DFT results

Q: What does SevenNet-0 (machine-learned potential) give for In2GaAlO6 (Cm) (+1% biaxial strain in the (010) plane)?
A: The volume per atom is 12.5 Å³ per atom.

Q: What does PET-OMAD-S (machine-learned potential) give for Sr2Mg2ZnHg3Si4 (P1) (Cm order with 39% unlike pairs)?
A: The volume per atom is 21.4 Å³ per atom.

Task: estimate the DFT (PBEsol) result for Co2Ru4Ni6Cu3 (C2/m).
Answer: volume per atom 11.5 Å³ per atom

Q: What does r2SCAN meta-GGA give for Au1 In1 Ni4 (C2/m) (at 5 GPa)?
A: The volume per atom is 12.8 Å³ per atom.